Calculated properties

compound & symmetry & system & theory & density of states N(E) averaged over approximately EF ± 0.2 eV [states/eV per atom] \\
\hline
Co1 Ni2 Pt3 Si3 & Imm2 & +0.5% uniaxial strain parallel to [001] & r2SCAN+SOC & 0.638 \\